Simulation summary

[r²SCAN] Sc2ZrRu (Imm2): average volume of scandium atoms by Bader partitioning = 13.1 Å3, average volume of zirconium atoms by Bader partitioning = 24.0 Å3, average volume of ruthenium atoms by Bader partitioning = 31.2 Å3
[r²SCAN] ordered YMg1.5Zn1.5 (R3m, #160): average volume of yttrium atoms by Bader partitioning = 18.0 Å3, average volume of magnesium atoms by Bader partitioning = 10.5 Å3, average volume of zinc atoms by Bader partitioning = 32.5 Å3
[r²SCAN] CuInGeS4 (I-4, #82): average volume of copper atoms by Bader partitioning = 14.2 Å3, average volume of indium atoms by Bader partitioning = 18.8 Å3, average volume of germanium atoms by Bader partitioning = 13.0 Å3, average volume of sulfur atoms by Bader partitioning = 27.7 Å3
[r²SCAN] Zr2PtAl3 (P63/mmc): average volume of zirconium atoms by Bader partitioning = 16.2 Å3, average volume of platinum atoms by Bader partitioning = 32.1 Å3, average volume of aluminum atoms by Bader partitioning = 12.9 Å3
[r2SCAN+U] WSb3(PO4)6 (R3): average volume of tungsten atoms by Bader partitioning = 8.5 Å3, average volume of antimony atoms by Bader partitioning = 12.1 Å3, average volume of phosphorus atoms by Bader partitioning = 2.9 Å3, average volume of oxygen atoms by Bader partitioning = 16.5 Å3
[r²SCAN] U2Ti3Si4 (P21/c): average volume of uranium atoms by Bader partitioning = 21.2 Å3, average volume of titanium atoms by Bader partitioning = 11.2 Å3, average volume of silicon atoms by Bader partitioning = 20.8 Å3
[r2SCAN+rVV10] C15H14AuCl2NS2 (C2/c, #15): average volume of nitrogen atoms by Bader partitioning = 10.2 Å3, average volume of hydrogen atoms by Bader partitioning = 6.7 Å3, average volume of gold atoms by Bader partitioning = 20.4 Å3, average volume of carbon atoms by Bader partitioning = 10.4 Å3, average volume of sulfur atoms by Bader partitioning = 23.9 Å3, average volume of chlorine atoms by Bader partitioning = 31.5 Å3
[r²SCAN] HfSiSe (P4/nmm, #129): average volume of hafnium atoms by Bader partitioning = 13.6 Å3, average volume of silicon atoms by Bader partitioning = 17.3 Å3, average volume of selenium atoms by Bader partitioning = 27.0 Å3
[r²SCAN] Cs2Ga2Sb2O7 (P-3m1, #164): average volume of cesium atoms by Bader partitioning = 33.9 Å3, average volume of gallium atoms by Bader partitioning = 9.2 Å3, average volume of antimony atoms by Bader partitioning = 27.8 Å3, average volume of oxygen atoms by Bader partitioning = 17.3 Å3
[r²SCAN] WCoRu (Ima2): average volume of tungsten atoms by Bader partitioning = 14.0 Å3, average volume of cobalt atoms by Bader partitioning = 10.6 Å3, average volume of ruthenium atoms by Bader partitioning = 15.2 Å3
[r2SCAN+rVV10] Sr2MgIr (R3m, #160): average volume of strontium atoms by Bader partitioning = 34.0 Å3, average volume of magnesium atoms by Bader partitioning = 11.8 Å3, average volume of iridium atoms by Bader partitioning = 57.0 Å3
[r²SCAN] Sc5AsSe5 (C2/m, #12): average volume of scandium atoms by Bader partitioning = 11.1 Å3, average volume of arsenic atoms by Bader partitioning = 30.0 Å3, average volume of selenium atoms by Bader partitioning = 31.2 Å3
[r2SCAN+rVV10] Cs2NaTlI4 (P2/m, #10): average volume of cesium atoms by Bader partitioning = 41.4 Å3, average volume of sodium atoms by Bader partitioning = 11.4 Å3, average volume of thallium atoms by Bader partitioning = 34.1 Å3, average volume of iodine atoms by Bader partitioning = 58.9 Å3
[r²SCAN] Dy2Ni3Si5 (Ibam, #72): average volume of dysprosium atoms by Bader partitioning = 15.2 Å3, average volume of nickel atoms by Bader partitioning = 14.2 Å3, average volume of silicon atoms by Bader partitioning = 15.0 Å3
[r²SCAN] Zr3Au4Ge2 (P-62m, #189): average volume of zirconium atoms by Bader partitioning = 14.6 Å3, average volume of gold atoms by Bader partitioning = 21.3 Å3, average volume of germanium atoms by Bader partitioning = 19.2 Å3
[r2SCAN+rVV10] In2GaCl3 (P-1, #2): average volume of indium atoms by Bader partitioning = 26.6 Å3, average volume of gallium atoms by Bader partitioning = 21.9 Å3, average volume of chlorine atoms by Bader partitioning = 28.7 Å3